MoN5Ta2W2 in #156 by DFT (LDA) => density of electronic states g(E) within roughly 0.2 eV on either side of the Fermi level 0.400 states/eV per atom